GaTi₃O₆ (Cmmm) | r²SCAN+U | magnetization M: 0.00 μB per atom
Be₃WO₆ (R3) | DFT-r2SCAN | magnetization M: 0.00 μB per atom
Ti₃SiN₂ (P6₃/mmc) | DFT-r2SCAN | magnetization M: 0.00 μB per atom
Cu₂PF (P1) | r²SCAN+rVV10 | magnetization M: 0.00 μB per atom
Cs₂AgI (Fm-3m) | DFT-r2SCAN | magnetization M: 0.00 μB per atom
BaYAuTe₃ (Cmcm) | r²SCAN+rVV10 | magnetization M: 0.00 μB per atom
AlSi (P-3) | DFT-r2SCAN | magnetization M: 0.00 μB per atom
MnP (P63/mmc) | DFT-r2SCAN | magnetization M: 0.00 μB per atom; vs experiment: MnP (Pnma): saturation moment per atom 0.65 μB (single crystal, 0 K)
Y₂(CN₂)₃ (C2/m) | DFT-r2SCAN | magnetization M: 0.00 μB per atom
SrLaCoSbO₆ (R3) | r²SCAN+U | magnetization M: 0.00 μB per atom
NaLiCdSnS₄ (Pc) | r²SCAN+rVV10 | magnetization M: 0.00 μB per atom
Ca₅ZnO₆ (C2/m) | DFT-r2SCAN | magnetization M: 0.00 μB per atom
HfWRu (P3m1) | DFT-r2SCAN | magnetization M: 0.00 μB per atom
MgAs2O6 (P-31m) | r²SCAN+rVV10 | magnetization M: 0.00 μB per atom
W₂RuSi₃ (Pma2) | DFT-r2SCAN | magnetization M: 0.00 μB per atom
BaCuFeO₃ (I4/mmm) | r²SCAN+U | magnetization M: 0.00 μB per atom
TaOI2Cl (C2/m) | r²SCAN+rVV10 | magnetization M: 0.00 μB per atom
YBiCoS₅ (P1) | r²SCAN+rVV10 | magnetization M: 0.00 μB per atom
BaCdInBi₂ (R-3m) | DFT-r2SCAN | magnetization M: 0.00 μB per atom
Nb4P3N (R3m) | r²SCAN+rVV10 | magnetization M: 0.00 μB per atom
TiV₈ (I4/mmm) | DFT-r2SCAN | magnetization M: 0.00 μB per atom
ordered Sc₀.₇₅Al₀.₂₅N (P-43m) | DFT-r2SCAN | magnetization M: 0.00 μB per atom
NiGe₄ (P-1) | DFT-r2SCAN | magnetization M: 0.00 μB per atom
Al₂TeS₄ (P-1) | r²SCAN+rVV10 | magnetization M: 0.00 μB per atom